First-principles data

Crystal	Space group	System	experimental value	Theory	Remark	Static dielectric constant
GeSiC2	#115	-2.25% biaxial strain in the (001) plane, other dimensions held	-	DFT (PBE)	-	10.5
HgAs2O6	#162	+2.25% biaxial strain in the (0001) plane, other dimensions held	-	DFT (PBEsol)	doubtful	15.8
InGa2AlO6	R3	+2.4% biaxial strain in the (0001) plane	-	DFT (PBEsol)	-	15.7
ZnAl6SiN8	Pm	+1.5% biaxial strain in the (010) plane	-	DFT (PBE)	-	9.5
TiGeO4	Cmmm	-	-	DFT (PBE)	doubtful	149.0
K4CdP2	R-3m	on the lattice of K4ZnP2	-	DFT (PBE)	doubtful	8.2
tetragonal hafnium oxide	-	-3% biaxial strain in the (001) plane	unstrained HfO2 (phase not stated): static permittivity 25 (298 K)	DFT (PBEsol)	doubtful	33.0
AlBN2	P-4m2	-3.6% biaxial strain in the (001) plane	-	DFT (LDA)	-	9.3
SrSe	Fm-3m	on the lattice of CaSe	-	DFT (PBEsol)	-	10.0
MgZnO2	R-3m	-0.8% uniaxial strain along [1-100]	-	DFT (PBEsol)	-	16.0
LiAlS2	P3m1	-	-	DFT (PBEsol)	-	8.2
alpha-PbO2-type tin dioxide	#60	+1% biaxial strain in the (010) plane	unstrained SnO2 (cassiterite, P42/mnm): static permittivity 13 (natural mineral, dielectric-liquid separation method)	DFT (PBEsol)	doubtful	13.0
Ga2AlAs3	P3m1	on the lattice of Ga2AlP3	-	DFT (LDA)	-	12.2
cristobalite-type boron arsenate	-	-0.75% biaxial strain in the (110) plane	-	DFT (PBEsol)	-	5.8
gallium aluminum arsenide GaAl5As6	#25	-	-	DFT (PBEsol)	-	12.2
Sn2GeSiO8	P2/m	-	-	DFT (PBEsol)	-	13.6
rocksalt sodium hydride	-	-	-	DFT (PBEsol)	-	9.6
ScBN2	#156	-	-	DFT (PBE)	-	274.4
CaCN2	R-3m	-	-	DFT (PBE)	-	8.4
Cs2FI	R-3m	at 3 GPa	-	DFT (PBE)	-	6.4
Tl3AsS3	#160	-	-	DFT (PBEsol)	doubtful	25.6
cesium peroxide	#71	+2% biaxial strain in the (100) plane	-	DFT (PBEsol)	-	7.8
gallium aluminum phosphide GaAlP2	#8	+1.6% biaxial strain in the (001) plane	-	DFT (PBEsol)	-	11.8
ZrO2	P42/nmc	-	static permittivity 26 (tetragonal, ceramic, 298 K, at 100 kHz)	DFT (r2SCAN)	-	55.5
Mg4PBr5	#189	-	-	DFT (PBE)	-	12.2
silicon carbide	#156	+2% uniaxial strain along [0001]	unstrained SiC (hexagonal (α), P63mc): static permittivity 10	DFT (PBEsol)	-	10.6
CaMgAsI	#25	-	-	DFT (PBE)	-	9.7
SnGeO4	#65	-1.5% uniaxial strain along [010]	-	DFT (PBE)	doubtful	14.1
aluminum gallium nitride AlGaN2	#123	+1% uniaxial strain along [110], other dimensions held	-	PBE+D3(BJ)	-	32.5
Cu3TeS3Cl	#160	-	-	DFT (PBE)	doubtful	13.5
SnSi4C5	#82	-	-	DFT (PBEsol)	-	11.4
SnGe2Si3N8	#6	+1.2% biaxial strain in the (010) plane	-	DFT (PBE)	-	10.4